First-principles data

HSE06 hybrid DFT gives the AuAg₄ (110) surface [No. 139] (d_slab = 4.1 Å) a vacuum work function of 4.49 eV.